Calculations on Ni<sub>4</sub>GaGe<sub>3</sub> (space group Pmc2<sub>1</sub>) with r²SCAN yield a modulus of rigidity of 70 GPa and a Young's modulus of elasticity of 181 GPa.